Au3O8Rb7W2 (P-42m) | HSE06 hybrid DFT | computed minimum direct energy gap 0.27 eV
CdInLiO3 (C2/m) | HSE06 hybrid DFT | computed minimum direct energy gap 2.69 eV
CuPt-ordered GaInP2 (R3m) | HSE06 hybrid DFT | computed minimum direct energy gap 1.49 eV | crystallographic density D_x 4.45 g cm⁻³ | signed distance to the hull of all other phases (positive above) 40 meV per atom; vs measured: band gap 1.85 eV (CuPt-ordered, 298 K, ordered alloy, smallest gap observed)
BaBr5ClGa2 (P2_12_12_1) | HSE06 hybrid DFT | computed minimum direct energy gap 4.49 eV
BaPtSe6 (R-3) | DFT (PBE) | computed minimum direct energy gap 0.70 eV
GeLi2Mg (F-43m) | HSE06 hybrid DFT | computed minimum direct energy gap 1.88 eV | crystallographic density D_x 2.80 g cm⁻³ | signed distance to the hull of all other phases (positive above) 9 meV per atom
AsBO3 (Cc) | HSE06 hybrid DFT | computed minimum direct energy gap 6.31 eV
CsTa(BO3)2 (R-3m) | HSE06 hybrid DFT | computed minimum direct energy gap 4.56 eV | computed band-gap energy (incl. SOC) 4.52 eV